First-principles data

Q: What does LAK give for B1 tantalum carbide?
A: The N(E) within ~0.4 eV of EF is 0.301 states/eV per atom.